Computed values

Cu2BeSiSe4 (space group Pmn21, orthorhombic)
functional: r2SCAN meta-GGA
formation enthalpy: -0.5 eV atom⁻¹

Ta6Si2O11 (space group P-3m1, trigonal)
functional: r2SCAN meta-GGA
formation enthalpy: -2.5 eV atom⁻¹

WO3 (space group P6cc, hexagonal)
functional: HSE06 hybrid DFT
formation enthalpy: -2.1 eV atom⁻¹
experimental value: WO3 (P21/c): formation enthalpy -841 kJ/mol (298 K)

La2CuSbSe4S (space group Pnma)
functional: r2SCAN+rVV10
formation enthalpy: -1.4 eV atom⁻¹

UWO6 (space group P-1, triclinic), treated as non-magnetic
functional: r2SCAN+U
formation enthalpy: -2.7 eV atom⁻¹

CaZnOSe (space group R3m, rhombohedral)
functional: rev-vdW-DF2
formation enthalpy: -1.9 eV atom⁻¹

BeSiN2 (space group P-42c, tetragonal)
functional: r2SCAN+rVV10
formation enthalpy: -1.5 eV atom⁻¹

Li3Mg2Cu3Ge2Si (space group Imm2)
functional: r2SCAN+rVV10
formation enthalpy: -0.2 eV atom⁻¹

Cu3AgP8 (space group P21/c, monoclinic)
functional: r2SCAN meta-GGA
formation enthalpy: -0.1 eV atom⁻¹

FeCoNi2 (space group P4/mmm, tetragonal)
functional: r2SCAN meta-GGA
formation enthalpy: -0.1 eV atom⁻¹

Be3V2O8 (space group R3, rhombohedral)
functional: r2SCAN meta-GGA
formation enthalpy: -2.7 eV atom⁻¹

Ni2RuAl3 (space group P-3m1, trigonal)
functional: r2SCAN meta-GGA
formation enthalpy: -0.7 eV atom⁻¹

TlBiP2Se6 (space group P21, monoclinic)
functional: r2SCAN meta-GGA
formation enthalpy: -0.3 eV atom⁻¹

Ta3Cu (space group Pm-3n, cubic)
functional: r2SCAN meta-GGA
formation enthalpy: 0.1 eV atom⁻¹

ScHf2Pt3SnGeBi (space group Imm2, orthorhombic)
functional: r2SCAN meta-GGA
formation enthalpy: -1.0 eV atom⁻¹

K2Ag2Au (space group Immm, orthorhombic)
functional: r2SCAN+rVV10
formation enthalpy: -0.1 eV atom⁻¹

RbCuTeS3 (space group P21/c, monoclinic)
functional: r2SCAN+rVV10
formation enthalpy: -0.5 eV atom⁻¹

C15 CaAl2 (space group Fd-3m)
functional: r2SCAN meta-GGA
formation enthalpy: -0.4 eV atom⁻¹
experimental value: formation enthalpy -100 kJ/mol

BiRuTe (space group P21/c, monoclinic)
functional: rev-vdW-DF2
formation enthalpy: -0.1 eV atom⁻¹

Na2InAlSn4 (space group P21, monoclinic)
functional: r2SCANh
formation enthalpy: -0.2 eV atom⁻¹

BaAu11Sn (space group C2/m)
functional: r2SCAN meta-GGA
formation enthalpy: -0.2 eV atom⁻¹

Rb9In5As8 (space group Ccce, orthorhombic)
functional: r2SCAN+rVV10
formation enthalpy: -0.6 eV atom⁻¹

Zr5NCl3 (space group P-3m1, trigonal)
functional: r2SCAN meta-GGA
formation enthalpy: -1.4 eV atom⁻¹

LaOSe (space group Cmce, orthorhombic)
functional: r2SCAN meta-GGA
formation enthalpy: -2.8 eV atom⁻¹